First-principles data

With BEEF-vdW on rescaled rev-vdW-DF2 geometries, we obtain for As in place of one N atom 2.4 Å below the N-terminated ε-TaN(10-11) surface (remark: the same calculation in rev-vdW-DF2 missed its lab check on pure metals) a substitution energy (As taken from gaseous AsH3 minus 3/2 H2, N returned to gaseous NH3 minus 3/2 H2) of 4.27 eV and a segregation energy relative to the equivalent site 4.8 Å below the surface (negative if this site is favored) of -0.19 eV.
With r2SCAN+rVV10, we obtain for an isolated Ti atom on unsupported graphene with a 21.8° tilt GB made up of five- and seven-membered rings (at its final position after adsorption) (remark: this method missed its lab check) a distance from the sheet's mid-plane of 1.50 Å.
With rev-vdW-DF2, we obtain for the transition state for C penetration into the Rh(110) surface (carbon coverage 1.6 nm⁻², connecting the most favorable sites at most 2.15 Å and 2.15–4.3 Å beneath the surface) a maximum host-atom displacement of 0.54 Å and a host strain energy E_strain of 1.45 eV.
Calculations on the reaction O-H* + Hf(MeCp)2Me(OMe) → O-Hf(MeCp)2Me* + MeOH (Hf(MeCp)2Me(OMe) = methoxo(methyl)bis(methylcyclopentadienyl)hafnium) at a full inhibitor layer of acetic acid (bound by AcOH + OH* → C2H3O2* + H2O; 6.7 per nm²), less one molecule per cell, on a-HfO₂ (6.7 OH/nm²) (supercell area of 1.19 nm²) with ωB97M-V//r2SCAN+rVV10 (remark: not checked against measurements; a surface atom is drawn up, over an unknown barrier; one patch of a glass that a learned potential made; other bonds change too) yield a reaction energy including product desorption, relative to the separated reactants of 0.02 eV.
With r2SCAN-D4/SMD//B3LYP-D4, we obtain for the aqueous cleavage of the Si-H bond of Si(OSiH3)3-H (a cluster model of silicon's native oxide) by HCl (3 further explicit waters, etchant at 1 mol/L, its parts already together, direct path with no adduct) (remark: this method missed its lab check) a ΔG of the reactant complex vs. separated reactants (25 °C) of 33.6 kJ/mol, a G(TS) − ΣG(isolated reactants) at 25 °C for Si–Cl formation and Si–H scission with transfer of 2 H of 122.7 kJ/mol and a ΔG of the product complex vs. separated reactants (25 °C) of -11.9 kJ/mol.
With r2SCAN ΔSCF on HSE06 geometries, we obtain for an Al atom (bonded to 4 O at 1.73 to 1.84 Å; 3.1 Å from the defect's centre; 2.9 Å into the amorphous Al2O3 from the interface) at interstitial H (charge -1; 2.2 Å into the amorphous Al2O3 from the interface) in a stack of bilayer of a-Al₂O₃ on top of a-SiO₂ (remark: atoms' shifts narrowly missed their lab check; one small model of the interface; includes a wider rearrangement of the stack; the frozen core made Al's shifts 12% off in test molecules) a XPS binding-energy shift of Al 2p from the same atom's defect-free value of 0.22 eV.
Calculations on the reaction PH3(g) → PH2* + H* (dissociative adsorption) at two neighbouring atoms of a step's edge (bare C and bare C) on otherwise H-covered 4H-SiC(0001) with bilayer steps (2.62 nm² cell) with ωB97M-V//r2SCAN+rVV10 (remark: not checked against measurements) yield a ΔE_ads before reaction (negative if bound) of -1.80 eV and a ΔE_rxn from the separated reactants to the product of -3.93 eV.
With DD-r2SCAN + one-dimensional multiphonon theory with HSE06 coupling, we obtain for Zn on Si's site in alpha-quartz SiO2 (P3221) (net spin 1 μB at charge +1 and 0 μB at charge 0, in a metastable form at charge +1) (remark: it has rearranged away from the named sites; the same atoms are lower as another defect; one vibration describes it poorly; from an extrapolated curve; other routes probably dominate; such values missed their lab check badly, and real capture can be far faster) a hole-capture cross section of the 0 charge state at room temperature, direct multiphonon process of 4.9e-18 cm².
With LDA on r2SCAN+rVV10 geometries, we obtain for a Pca2_1 Hf₀.₅Zr₀.₅O₂(001) ferroelectric capacitor with Si-terminated MoSi₂(001) electrodes under short-circuit boundary conditions (8 cation planes thick, ordered alloy, tetragonal MoSi2 strained to fit the film, abrupt single-domain model, polarization counted from cubic fluorite) (remark: the same calculation in HSE06 missed its lab check) an electron injection barrier at the electrode from which the polarization points away of 1.23 eV, an EC − EF at the interface that the polarisation points towards of 1.85 eV, a p-type Schottky barrier with polarisation pointing away from the interface of 2.78 eV and a hole SBH at the interface on the head side of the polarization vector of 2.16 eV.
With DD-PBE0, we obtain for a water interstitial (H2O or 2 OH) in amorphous In-Ga-Zn oxide of atomic ratio In:Ga:Zn = 5:1:6 (at a site beside a void where it rests at charge 0 as two hydroxyls, with O bonded to In at 2.16 Å, In at 2.23 Å, Zn at 2.42 Å, and O bonded to In at 2.17 Å, Zn at 2.19 Å, In at 2.25 Å) (remark: a learned potential made the glass; not checked against measurements, and a related check on crystals missed; one site in one model; includes a lasting rearrangement of the glass) an E(2 OH) − E(intact molecule) of -0.84 eV.
With r2SCAN-D4/SMD//B3LYP-D4, we obtain for the aqueous cleavage of the Si-H bond of Si(OSiH3)(SiH3)(OH)-H (a cluster model of silicon with oxygen) by water (associative pathway in pure water, 3 extra explicit H2O) (remark: this method missed its lab check) a ΔG of the reactant complex vs. separated reactants (25 °C) of 10.7 kJ/mol, a free energy of activation from the separated reactants to the first transition state at 25 °C (Si–O bond formation with 2 hydrogen transfers) of 70.9 kJ/mol, a ΔGIM relative to the sum of the isolated reactants (adduct intermediate, T = 25 °C) of 71.5 kJ/mol, a Gibbs free energy of TS2 (Si–H bond cleavage with H transfer) relative to the separated reactants at 25 °C of 67.7 kJ/mol and a ΔG of the product complex vs. separated reactants (25 °C) of -79.5 kJ/mol.
Calculations on a Hf atom (bonded to 5 O at 2.02 to 2.19 Å and 2 Pt at 2.63 to 3.39 Å; 2.3 Å into the amorphous HfO2 from the electrode's outer plane) in a stack of amorphous HfO2 between Pt(111) electrodes with LAK ΔSCF on r2SCAN geometries (remark: atoms' shifts narrowly missed their lab check; one small model of the interface; the stack has a lower, rebuilt form; the oxide's binding energies are probably too high) yield a ΔBE (Hf 4f, Fermi-referenced solid minus vacuum-referenced HfF₄ gas) of -9.70 eV.
Calculations on an intermediate in the gas-phase exchange of ligands between GaF₃ and BH₃ to give GaHF₂ and BH₂F (singlet, with both the reactant and the product bonds) with ωB97M-V//ωB97X-D3(BJ) (remark: not checked against measurements) yield a H − H(separated reactants) at 298 K of -102.7 kJ/mol.
With CCSD(T)//ωB97X-D3(BJ), we obtain for the gas-phase dissociation TaCl(OEt) → TaCl + OEt (remark: not checked against measurements; a ground state's spin is unsure; a structure keeps a stray imaginary mode) a dissociation energy at 0 K of 5.48 eV.
With transition-state theory on rev-vdW-DF2//r2SCAN+rVV10, we obtain for the reaction O-H* + MoO2Cl2 → O-MoO2Cl* + HCl at a full inhibitor layer of butylamine (bound by BuNH2 + OH* → C4H10N* + H2O; 3.6 per nm²), less one molecule per cell, on amorphous Al2O3 with 7.2 OH per nm² (1.11 nm² cell, gas at 10 Pa) (remark: not checked against measurements; an unconfirmed saddle; one patch of a glass that a learned potential made; the slab has a lower form; with estimated vibrations) an Arrhenius activation energy of the reaction from the adsorbed state at 400 °C of 0.69 eV, a log10 of the rate constant from the adsorbed state in s⁻¹ at 400 °C of 8.1, a decadic logarithm of the reverse reaction rate constant, k in s⁻¹, at 400 °C of 8.9 and a log10 of the probability of reaction per gas-surface collision at 400 °C of -2.0.
Calculations on the reaction N-H* + WF6 → N-WF5* + HF at a full inhibitor layer of acetic acid (bound by AcOH + NH2* → C2H3O2* + NH3; 4.3 per nm²), less one molecule per cell, on a-Si₃N₄ surface bearing 4.3 NH₂ groups and 4.3 NH groups per nm² (supercell area of 1.16 nm²) with HSE06-D3(BJ)//r2SCAN+rVV10 (remark: not checked against measurements; its edge-sharing tetrahedra may be unusually reactive; one patch of a glass that a learned potential made; the slab has a lower form) yield a ΔE‡ relative to the separated reactants of 0.52 eV, an activation barrier from the adsorbed state of 1.21 eV, a transition-state destabilization by the inhibitor (positive if raised), inhibited minus uninhibited surface at their respective best sites of 1.16 eV, a ΔEr for forming the adsorbed products from the non-interacting reactants of -0.97 eV and a reaction energy including product desorption, relative to the separated reactants of -0.39 eV.
Calculations on the gas-phase dissociation GeMe3(NHtBu) → GeMe3 + NHtBu with ωB97M-V//ωB97X-D3(BJ) (remark: not checked against measurements) yield a dissociation energy at 0 K of 3.53 eV.
Calculations on the ZrCl + O⁻ channel of DEA to gaseous ZrOCl with CCSD(T)//ωB97X-D3(BJ) (remark: not checked against measurements; some of this molecule's thresholds have a large triples correction; a ground state's spin is unsure) yield a reaction threshold energy from thermochemistry at 0 K of 6.69 eV.
With HSE06 on r2SCAN geometries, we obtain for an In atom (bonded to 5 O; 3.97 Å from the defect) at an O vacancy (charge +2; the missing O was bonded to 2 Ga and 1 Zn; nearest metals Zn at 2.3 Å, Ga at 2.5 Å, Ga at 2.7 Å, In at 3.3 Å and Ga at 3.8 Å) in amorphous InGaZnO4 of low density (5.24 g/cm³) (remark: such values missed their lab check, which had only other elements; a learned potential made the glass; includes a lasting rearrangement of the glass) a quadrupole coupling constant C_Q of ¹¹⁵In of 165 MHz.
With r2SCAN+rVV10 with HSE06 band edges, we obtain for an interstitial Fe atom in InSb (indium monoantimonide) (chemical potentials referenced to the elemental phases) (remark: an unsure finite-size correction; a lower state may be missing; not checked against measurements) a formation energy with the Fermi level at midgap of 1.84 eV and a ground-state defect charge for EF − EV = Eg/2 of 1 e.
With r2SCAN on HSE06 geometries, we obtain for N at the O position in baddeleyite (zirconium(IV) oxide) (charge 0, spin 1/2, on the O site with 3 Zr at a mean 2.09 Å, about C1 symmetry, nucleus: Zr with 6 O at 2.05 to 2.27 Å and 1 N at 2.12 Å, 2.12 Å from the atom with the most spin) (remark: this charge is never the stable one; the isotropic part lacks core polarization; in a test radical the isotropic part was over 25% off the all-electron value) a Zr-91 spin-dipolar hyperfine constant A_dip (A∥ = A_iso + 2A_dip) of -0.82 MHz.
With ωB97M-V//ωB97X-D3(BJ), we obtain for the gas-phase ion-pair formation e⁻ + SnH2(tBu) → SnH(tBu)⁺ + H⁻ + e⁻ (remark: not checked against measurements) a reaction threshold energy from thermochemistry at 0 K of 8.69 eV.
With B2GP-PLYP-D3(BJ)//ωB97X-D3(BJ), we obtain for the electron-impact fragmentation of ZrCl₃(NSi₂H₆) gas into a rearranged ZrCl₂(NSi₂H₆)⁺ cation and the atomic anion Cl⁻ (remark: not checked against measurements) a reaction threshold energy from thermochemistry at 0 K of 7.88 eV.
With scalar-relativistic r2SCAN, we obtain for an isolated pair of neutral V and Pb atoms (lowest electronic state found, the interaction energy over the bare nuclei's repulsion) (remark: not checked against measurements) a screening function at an interatomic distance of 0.3 Å of 0.116, a screening function at an interatomic distance of 0.35 Å of 0.0901, a screening function at an interatomic distance of 0.4 Å of 0.0704, a screening function at an interatomic distance of 0.45 Å of 0.0560, a screening function at an interatomic distance of 0.5 Å of 0.0453 and a screening function at an interatomic distance of 0.6 Å of 0.0301.
With PBEsol ΔSCF on r2SCAN+rVV10 geometries, we obtain for a surface Mo atom (bonded to H and 10 Mo; level with the adsorbate-free surface's top heavy atom; one of 3 alike) beside reacted HBr (split into Br (on Mo) and H (on Mo)) on bare Mo(110) (coverage 0.89 per nm²) (remark: other products may be lower) a binding energy of the Mo 3d5/2 photoemission line (zero at the Fermi level, calibrated using one measured line) of 227.72 eV and a Mo 3d5/2 binding energy shift relative to the substrate peak of -0.17 eV.
With DFT-r2SCAN, we obtain for the bcc Mo(110) / Mo-terminated W5Si3-type Mo5Si3(110) junction (listed from the bottom up, matched at 18:4 surface cells, strained by up to 1.8%, each crystal's close-packed rows turned from the last one's by 7°) (remark: an idealized interface) an interlayer spacing between the lower Mo and the upper Mo₅Si₃ of 2.43 Å, a shortest cross-interface Mo-Si distance, bottom Mo to top Mo₅Si₃ of 2.59 Å and a shortest Mo-Mo distance (between the lower Mo and the upper Mo5Si3) of 2.36 Å.
Calculations on gaseous Sc(MeCp) (name: (methylcyclopentadienyl)scandium) with r2SCAN-D4//ωB97X-D3(BJ) (remark: not checked against measurements) yield a vertical IE of 5.44 eV, an IE_ad of 5.41 eV, a vertical first electron affinity of 0.48 eV, an adiabatic electron affinity of 0.53 eV and an anion VDE of 0.55 eV.
With r2SCAN+rVV10, we obtain for the reaction Mo(CO)5* + H2 → Mo(CO)5(H2) (which leaves the surface) on a-Ta₂O₅ slab with 4.7 OH per nm² following Mo(CO)₆ → Mo(CO)₅(ads) + CO(g) (supercell area of 1.27 nm²) (remark: not checked against measurements; one patch of a glass that a learned potential made; the slab has a lower form) an activation barrier from the adsorbed state of 0.78 eV, a ΔE‡ relative to the separated reactants of 0.66 eV, a ΔEr for forming the adsorbed products from the non-interacting reactants of 0.27 eV, a reaction energy including product desorption, relative to the separated reactants of 1.06 eV and an energy cost of desorbing the volatile by-product of 0.79 eV.
With DFT-r2SCAN, we obtain for NaCl-type Al₀.₇₅Sc₀.₂₅N with Lu substituting 4.17% of the cations (no applied stress, one SQS realization with cell contents Al₃₄Sc₁₂Lu₂N₄₈) (remark: not checked against measurements) a lattice parameter a of 4.212 Å.
With r2SCAN+rVV10, we obtain for initially bare Si0.5Ge0.5(100), with buckled dimers (p(2×2)), after adsorbing 1.6 HF per nm² (1.23 nm² cell) (remark: from a provisional projection; one random arrangement of the alloy) an average ICOHP per intact back bond to Ge or Si prior to modification, for surface Si subsequently coordinated by 1 added F of -5.57 eV and an ICOHP_avg of unbroken back bonds to Ge and Si (modified surface, surface Si bonded to 1 added F) of -5.14 eV.
With PBEsol ΔSCF on r2SCAN+rVV10 geometries, we obtain for a Hf atom (bonded to 4 O) of gaseous tetrakis(tert-butoxo)hafnium (Hf(OtBu)4) (one molecule in free space) (remark: its lab check passed, but lacked some of these elements; less sure for a transition metal in a compound) a XPS chemical shift of Hf 4f7/2 vs. Hf bonded to 4 Cl in HfCl₄(g) of -3.12 eV.
Calculations on a single gas-phase pair of neutral P and Rh atoms (lowest electronic state found, unrestricted calculation) with scalar-relativistic r2SCAN yield a spin-squared expectation value ⟨S²⟩ at 0.2 Å of 0.00, a spin-squared expectation value ⟨S²⟩ at 0.25 Å of 0.00, a spin-squared expectation value ⟨S²⟩ at 0.3 Å of 0.00, a spin-squared expectation value ⟨S²⟩ at 0.35 Å of 2.02, a spin-squared expectation value ⟨S²⟩ at 0.4 Å of 2.02 and a spin-squared expectation value ⟨S²⟩ at 0.45 Å of 2.02.